Relaxed structures from a DFT study of these cases:
- Mo(CO)6 adsorbed on bare Ta(110)
- the reaction Mo(CO)6 → MoC5O5* + CO* on bare Ta(110)
- the reaction Mo(CO)6 → Mo(CO)5* + CO* on bare Ta(110)

They can include metastable forms and reference structures, such as a clean host or a free molecule. Learned potentials proposed many of the starting structures, and made any amorphous part.

A slab (C6MoO6Ta64), relaxed in r2SCAN+rVV10 with the first 32 atoms held:
77
Lattice="11.4097 0 0 -3.8032 10.7572 0 0 0 27.5" pbc="T T F"
Ta 0.951 1.345 6
Ta 3.803 1.345 6
Ta 6.656 1.345 6
Ta 9.508 1.345 6
Ta 0 4.034 6
Ta 2.852 4.034 6
Ta 5.705 4.034 6
Ta 8.557 4.034 6
Ta -0.951 6.723 6
Ta 1.902 6.723 6
Ta 4.754 6.723 6
Ta 7.606 6.723 6
Ta -1.902 9.412 6
Ta 0.951 9.412 6
Ta 3.803 9.412 6
Ta 6.656 9.412 6
Ta 0 0 8.329
Ta 2.852 0 8.329
Ta 5.705 0 8.329
Ta 8.557 0 8.329
Ta -0.951 2.689 8.329
Ta 1.902 2.689 8.329
Ta 4.754 2.689 8.329
Ta 7.606 2.689 8.329
Ta -1.902 5.379 8.329
Ta 0.951 5.379 8.329
Ta 3.803 5.379 8.329
Ta 6.656 5.379 8.329
Ta -2.852 8.068 8.329
Ta 0 8.068 8.329
Ta 2.852 8.068 8.329
Ta 5.705 8.068 8.329
Ta 0.945 1.326 10.635
Ta 9.505 1.338 10.626
Ta -0.021 4 10.622
Ta 2.837 4.009 10.614
Ta 8.554 4.041 10.649
Ta 4.764 6.749 10.629
Ta -1.897 9.407 10.644
Ta 0.969 9.428 10.633
Ta 3.816 9.436 10.632
Ta 3.813 1.334 10.658
Ta 6.658 1.361 10.667
Ta 5.713 4.039 10.657
Ta -0.957 6.708 10.664
Ta 1.903 6.734 10.67
Ta 7.609 6.722 10.691
Ta 6.662 9.408 10.65
Ta 8.538 0.031 12.884
Ta 5.668 0.05 12.905
Ta 10.464 2.631 12.88
Ta 1.928 2.652 12.941
Ta 4.846 2.665 12.919
Ta 7.688 2.713 12.913
Ta 0.894 5.243 12.921
Ta 6.647 5.349 12.933
Ta 3.758 5.387 12.899
Ta -2.806 8.097 12.94
Ta 0.03 8.106 12.934
Ta 2.849 8.206 12.931
Ta -0.986 10.736 12.882
Ta 7.583 10.739 12.883
Ta 9.485 5.355 12.989
Ta 5.685 8.088 12.97
C -0.266 6.364 14.221
C 4.073 7.093 14.227
O 3.442 3.609 14.292
C 2.318 4.431 14.289
O 5.25 6.36 14.336
O -1.433 7.074 14.39
Mo 1.944 6.494 15.204
C 1.804 8.387 15.88
O 1.757 9.423 16.381
C 3.35 5.891 16.51
C 0.588 6.118 16.649
O 4.139 5.5 17.236
O -0.173 5.938 17.484

A slab (C6MoO6Ta64), relaxed in r2SCAN+rVV10 with the first 32 atoms held:
77
Lattice="11.4097 0 0 -3.8032 10.7572 0 0 0 27.5" pbc="T T F"
Ta 0.951 1.345 6
Ta 3.803 1.345 6
Ta 6.656 1.345 6
Ta 9.508 1.345 6
Ta 0 4.034 6
Ta 2.852 4.034 6
Ta 5.705 4.034 6
Ta 8.557 4.034 6
Ta -0.951 6.723 6
Ta 1.902 6.723 6
Ta 4.754 6.723 6
Ta 7.606 6.723 6
Ta -1.902 9.412 6
Ta 0.951 9.412 6
Ta 3.803 9.412 6
Ta 6.656 9.412 6
Ta 0 0 8.329
Ta 2.852 0 8.329
Ta 5.705 0 8.329
Ta 8.557 0 8.329
Ta -0.951 2.689 8.329
Ta 1.902 2.689 8.329
Ta 4.754 2.689 8.329
Ta 7.606 2.689 8.329
Ta -1.902 5.379 8.329
Ta 0.951 5.379 8.329
Ta 3.803 5.379 8.329
Ta 6.656 5.379 8.329
Ta -2.852 8.068 8.329
Ta 0 8.068 8.329
Ta 2.852 8.068 8.329
Ta 5.705 8.068 8.329
Ta 0.915 1.283 10.605
Ta 9.484 1.341 10.622
Ta -0.012 3.99 10.647
Ta 2.833 3.997 10.587
Ta 8.553 4.036 10.649
Ta 4.801 6.782 10.596
Ta -1.884 9.386 10.64
Ta 0.967 9.425 10.637
Ta 6.666 9.408 10.629
Ta 3.808 9.463 10.634
Ta 3.788 1.344 10.694
Ta 6.641 1.38 10.665
Ta 5.699 4.048 10.656
Ta -0.939 6.69 10.659
Ta 1.921 6.724 10.687
Ta 7.631 6.718 10.68
Ta 3.872 5.478 12.836
Ta 5.667 0.099 12.882
Ta 8.52 0.062 12.905
Ta 1.812 2.499 12.926
Ta 10.428 2.612 12.892
Ta 7.626 2.728 12.938
Ta 6.68 5.361 12.922
Ta 0.087 8.04 12.938
Ta -2.747 8.052 12.948
Ta 2.874 8.246 12.939
Ta -0.992 10.66 12.887
Ta 7.558 10.69 12.903
Ta 0.997 5.15 12.984
Ta -1.877 5.319 12.988
Ta 5.735 8.143 12.967
Ta 4.708 2.771 13.069
C 2.848 4.163 14.065
C -0.199 6.283 14.199
C 4.109 7.14 14.244
O 5.317 6.445 14.302
O -1.342 6.999 14.417
O 3.126 2.899 14.567
Mo 2.135 6.357 15.183
C 1.752 8.124 16.02
C 3.603 5.79 16.435
C 0.88 5.558 16.557
O 1.553 9.111 16.575
O 4.431 5.441 17.14
O 0.19 5.119 17.356

A slab (C6MoO6Ta64), relaxed in r2SCAN+rVV10 with the first 32 atoms held:
77
Lattice="11.4097 0 0 -3.8032 10.7572 0 0 0 27.5" pbc="T T F"
Ta 0.951 1.345 6
Ta 3.803 1.345 6
Ta 6.656 1.345 6
Ta 9.508 1.345 6
Ta 0 4.034 6
Ta 2.852 4.034 6
Ta 5.705 4.034 6
Ta 8.557 4.034 6
Ta -0.951 6.723 6
Ta 1.902 6.723 6
Ta 4.754 6.723 6
Ta 7.606 6.723 6
Ta -1.902 9.412 6
Ta 0.951 9.412 6
Ta 3.803 9.412 6
Ta 6.656 9.412 6
Ta 0 0 8.329
Ta 2.852 0 8.329
Ta 5.705 0 8.329
Ta 8.557 0 8.329
Ta -0.951 2.689 8.329
Ta 1.902 2.689 8.329
Ta 4.754 2.689 8.329
Ta 7.606 2.689 8.329
Ta -1.902 5.379 8.329
Ta 0.951 5.379 8.329
Ta 3.803 5.379 8.329
Ta 6.656 5.379 8.329
Ta -2.852 8.068 8.329
Ta 0 8.068 8.329
Ta 2.852 8.068 8.329
Ta 5.705 8.068 8.329
Ta 0.959 1.335 10.639
Ta 3.803 1.317 10.628
Ta 6.676 1.374 10.619
Ta 9.537 1.406 10.593
Ta -0.018 4.043 10.611
Ta 2.804 3.969 10.591
Ta 4.734 6.696 10.612
Ta 0.955 9.366 10.632
Ta 6.698 9.468 10.618
Ta 5.673 4.045 10.71
Ta 8.541 4.07 10.661
Ta -0.949 6.729 10.662
Ta 1.899 6.684 10.673
Ta 7.602 6.741 10.655
Ta -1.886 9.405 10.681
Ta 3.825 9.394 10.681
Ta 2.91 0.01 12.93
Ta 8.672 0.199 12.904
Ta 4.673 2.567 12.917
Ta 1.825 2.656 12.92
Ta -0.946 2.759 12.889
Ta 3.64 5.144 12.904
Ta 0.88 5.336 12.931
Ta -1.9 5.392 12.928
Ta -2.836 8.045 12.945
Ta 5.788 8.182 12.913
Ta 1.948 10.73 12.883
Ta 0.071 0.044 12.999
Ta 7.591 2.748 12.964
Ta 6.643 5.449 13.005
Ta 2.923 7.882 13.034
Ta 0.065 8.06 12.993
C 4.861 6.699 13.943
C 7.215 0.868 14.276
O 6.13 1.733 14.345
C 1.74 9.043 14.307
C 5.978 9.863 14.323
O 7.171 9.153 14.409
O 0.524 9.725 14.379
O 5.048 5.474 14.504
Mo 3.812 9.659 15.052
C 2.64 10.409 16.477
C 4.884 8.78 16.557
O 5.762 0.118 17.271
O 5.521 8.32 17.386

A slab (C6MoO6Ta64), relaxed in r2SCAN+rVV10 with the first 32 atoms held:
77
Lattice="11.4097 0 0 -3.8032 10.7572 0 0 0 27.5" pbc="T T F"
Ta 0.951 1.345 6
Ta 3.803 1.345 6
Ta 6.656 1.345 6
Ta 9.508 1.345 6
Ta 0 4.034 6
Ta 2.852 4.034 6
Ta 5.705 4.034 6
Ta 8.557 4.034 6
Ta -0.951 6.723 6
Ta 1.902 6.723 6
Ta 4.754 6.723 6
Ta 7.606 6.723 6
Ta -1.902 9.412 6
Ta 0.951 9.412 6
Ta 3.803 9.412 6
Ta 6.656 9.412 6
Ta 0 0 8.329
Ta 2.852 0 8.329
Ta 5.705 0 8.329
Ta 8.557 0 8.329
Ta -0.951 2.689 8.329
Ta 1.902 2.689 8.329
Ta 4.754 2.689 8.329
Ta 7.606 2.689 8.329
Ta -1.902 5.379 8.329
Ta 0.951 5.379 8.329
Ta 3.803 5.379 8.329
Ta 6.656 5.379 8.329
Ta -2.852 8.068 8.329
Ta 0 8.068 8.329
Ta 2.852 8.068 8.329
Ta 5.705 8.068 8.329
Ta 0.906 1.278 10.59
Ta 6.61 1.333 10.632
Ta 9.481 1.335 10.627
Ta 2.834 4.006 10.613
Ta 8.579 4.063 10.618
Ta 4.793 6.782 10.617
Ta 7.655 6.771 10.593
Ta -1.887 9.398 10.611
Ta 6.644 9.418 10.639
Ta 3.767 1.328 10.673
Ta 0.021 4.008 10.71
Ta 5.68 4.048 10.681
Ta -0.911 6.72 10.661
Ta 1.92 6.725 10.655
Ta 0.956 9.416 10.662
Ta 3.79 9.425 10.682
Ta 8.548 0.058 12.931
Ta 1.734 2.455 12.906
Ta 10.371 2.572 12.917
Ta 7.566 2.724 12.882
Ta 3.884 5.495 12.91
Ta 6.805 5.553 12.903
Ta -2.788 8.096 12.89
Ta 0.012 8.072 12.929
Ta 2.825 8.074 12.946
Ta -0.967 10.675 12.932
Ta 7.602 10.674 12.921
Ta 5.677 0.058 12.994
Ta 4.554 2.692 13.033
Ta -1.84 5.383 12.964
Ta 1.022 5.389 13.005
Ta 5.723 8.15 12.999
C 2.797 4.125 13.941
C 6.045 1.966 14.306
O 9.099 3.667 14.344
C 7.922 4.402 14.275
C 5.405 6.235 14.322
O 7.093 1.046 14.379
O 4.338 7.121 14.409
O 1.579 3.894 14.502
Mo 5.934 4.122 15.05
C 7.031 3.265 16.475
C 4.736 4.835 16.549
O 7.697 2.776 17.268
O 4.081 5.281 17.372
